Calculated properties

orthorhombic Hg-Cu-Bi compound HgCu$_{2}$Bi (space group Pmmn) by r2SCAN+SOC => density of states within about 0.2 eV of the Fermi energy 0.344 states/eV per atom
CaMgZn2Al (space group I-4m2) by DFT (LDA) => density of states within about 0.2 eV of the Fermi energy 0.500 states/eV per atom
orthorhombic PbSiC (space group Imm2) by DFT-r2SCAN => density of states within about 0.2 eV of the Fermi energy 0.303 states/eV per atom
tetragonal platinum palladium nickel silicide (PtPdNi$_{2}$Si$_{2}$) (space group P4mm) by DFT-PBEsol => density of states within about 0.2 eV of the Fermi energy 0.156 states/eV per atom, Hill-averaged shear modulus G$_{H}$ 75.11 GPa, VRH Young's modulus 202.5 GPa, single-crystal elastic constant C11 278.3 GPa, single-crystal elastic constant C12 198.1 GPa, single-crystal elastic constant C13 167.8 GPa
rhombohedral titanium nickel silicide (TiNiSi$_{4}$) (space group R$\bar{3}$m), uniaxial [11$\bar{2}$0] strain of +1.5%, laterally clamped by DFT-PBEsol => density of states within about 0.2 eV of the Fermi energy 0.362 states/eV per atom, E$_{strain}$ 2.305 meV/atom, stress along the uniaxial loading direction (positive for tension) 3.323 GPa
Sc3Ir2Zn (space group P4/mmm) by vdW-DF3-opt1 (remark: doubtful) => density of states within about 0.2 eV of the Fermi energy 0.364 states/eV per atom
BaSnZnSb2 (space group Cmc21), at 1 GPa by AM05 => density of states within about 0.2 eV of the Fermi energy 0.117 states/eV per atom
cubic rhenium(VI) oxide, uniaxial [111] strain of +1.5%, laterally clamped by DFT-HSE06 => density of states within about 0.2 eV of the Fermi energy 0.176 states/eV per atom, Fermi-surface average of v$_{F}$ 10.70 10⁵ m/s
rhombohedral Ge$_{3}$Sn$_{6}$C (space group R3m) by DFT-r2SCAN => density of states within about 0.2 eV of the Fermi energy 0.130 states/eV per atom
tetragonal titanium hafnium antimonide (Ti$_{2}$HfSb) (space group P4/mmm) by DFT-r2SCAN => density of states within about 0.2 eV of the Fermi energy 1.024 states/eV per atom, Fermi-surface average of v$_{F}$ 2.599 10⁵ m/s, isotropically averaged Drude plasma energy 3.186 eV, free-carrier plasma energy in the ab plane 3.108 eV, ħω_p,c 3.335 eV, mean ρ$_{0}$ × λ over crystal directions 14.00 10⁻¹⁶ Ω m²
hexagonal Zr-Pd-Cu-Al compound Zr$_{3}$PdCu$_{2}$Al$_{3}$ (space group P$\bar{6}$2m) by DFT-PBEsol => density of states within about 0.2 eV of the Fermi energy 0.500 states/eV per atom, Hill-averaged shear modulus G$_{H}$ 73.33 GPa, VRH Young's modulus 186.9 GPa, single-crystal elastic constant C11 220.2 GPa, single-crystal elastic constant C12 83.93 GPa, single-crystal elastic constant C13 107.9 GPa
hexagonal Ag-Zr compound AgZr$_{3}$ (space group P$\bar{6}$m2) by MS-PBEl => density of states within about 0.2 eV of the Fermi energy 1.047 states/eV per atom, Fermi-surface average of v$_{F}$ 3.272 10⁵ m/s
ScNiAl (space group P-62m) by HSE12s => density of states within about 0.2 eV of the Fermi energy 0.596 states/eV per atom
δ-tungsten mononitride (space group P$\bar{6}$m2), biaxial ε$_{∥}$ = -1%, (10$\bar{1}$0) plane by DFT-PBEsol => density of states within about 0.2 eV of the Fermi energy 0.480 states/eV per atom, Fermi-surface average of v$_{F}$ 7.453 10⁵ m/s, E$_{strain}$ 5.389 meV/atom, average in-plane stress (σ$_{xx}$ + σ$_{yy}$)/2 (tensile > 0) -8.811 GPa
ScHfV2P2 (space group I4mm) by AM05 => density of states within about 0.2 eV of the Fermi energy 0.402 states/eV per atom
Mg2Sc2Cu (space group I4/mmm), -1.5% uniaxial strain along [100] by DFT-PBEsol => density of states within about 0.2 eV of the Fermi energy 0.904 states/eV per atom